Computed values

## tetragonal Al₂SSe₂ (I4₁md), at 2 GPa
SCAN results
50th-percentile optical transition energy: 6.801 eV

## hexagonal Cd₃S₂Se (P6₃mc), at 2 GPa
GGA-PBEsol results
50th-percentile optical transition energy: 5.170 eV

## KCN (Cc), at 1 GPa
GGA-PBEsol results
50th-percentile optical transition energy: 9.848 eV

## orthorhombic lead diselenide (Pbcn)
r2SCAN meta-GGA results
50th-percentile optical transition energy: 2.771 eV

## orthorhombic CdPb₂S₄Sn (Pmm2)
TASK results
50th-percentile optical transition energy: 3.910 eV

## MgZnC (P42/mmc)
r²SCAN0 results
50th-percentile optical transition energy: 5.766 eV

## monoclinic As₃Be₂NSi₂ (C2)
r2SCAN meta-GGA results
50th-percentile optical transition energy: 4.975 eV

## tetragonal Ba₂Se₂Te (I4/mmm)
HSE06+BSE results
50th-percentile optical transition energy: 4.384 eV

## monoclinic N₆Zn (C2), at 6 GPa
r2SCAN meta-GGA results
50th-percentile optical transition energy: 6.177 eV

## rhombohedral silver bismuth selenide (R3̄m), at 3 GPa
HSE06+BSE results
50th-percentile optical transition energy: 2.686 eV

## cubic zinc peroxide (Pa3̄), +3% uniaxial strain parallel to [110]
TASK results
50th-percentile optical transition energy: 11.27 eV

## tetragonal AlLa₂LuO₆ (I4/m)
SCAN+rVV10 results
50th-percentile optical transition energy: 8.879 eV

## orthorhombic Ag₂HgS₂Se₂Sn (Fmm2)
r²SCAN+D3(BJ) results
remark: doubtful
50th-percentile optical transition energy: 3.313 eV

## orthorhombic aluminum tetraoxycarbide (Cmc2₁), +6.75% shear, axes [010] and [100]
MGGAC results
50th-percentile optical transition energy: 10.35 eV

## tetragonal AsO₈VY₂ (I4̄)
GGA-PBEsol results
50th-percentile optical transition energy: 7.623 eV

## epsilon-bismuth oxide (Pccn), +2% uniaxial strain parallel to [100]
GGA-PBEsol results
50th-percentile optical transition energy: 5.665 eV
strain energy: 0.260 meV/atom
longitudinal stress in uniaxial tension (+) or compression (−): 0.381 GPa

## Mg3Nb2O8 (C2/m), -3% uniaxial strain along [100]
GGA-PBEsol results
50th-percentile optical transition energy: 8.116 eV
strain energy: 4.901 meV/atom
longitudinal stress in uniaxial tension (+) or compression (−): -4.263 GPa

## orthorhombic calcium chromate (Imma)
HSE06 hybrid DFT results
50th-percentile optical transition energy: 7.604 eV

## trigonal F₆PtTl₂ (P3̄m1), +3% uniaxial strain parallel to [11̄00]
N12 results
50th-percentile optical transition energy: 6.586 eV

## antifluorite magnesium germanide
HSE06+BSE results
50th-percentile optical transition energy: 2.820 eV

## tausonite (strontium titanate), +1.5% shear, axes [001] and [110]
r2SCAN meta-GGA results
50th-percentile optical transition energy: 6.210 eV
strain energy: 1.017 meV/atom
shear stress τ: 1.825 GPa

## tetragonal Ag₂Li₂S₄Ti (I4̄2m), uniaxial [001] strain of +2%, laterally clamped
r2SCAN meta-GGA results
50th-percentile optical transition energy: 4.569 eV
strain energy: 1.145 meV/atom
longitudinal stress in uniaxial tension (+) or compression (−): 1.027 GPa

## monoclinic Li₂MgS₄Si (C2)
r2SCAN meta-GGA results
50th-percentile optical transition energy: 7.781 eV
energy relative to the ordered I4̄2m structure: -9.768 meV/atom

## tetragonal Cs₃F₆Tl (I4/mmm)
r2SCAN meta-GGA results
50th-percentile optical transition energy: 13.39 eV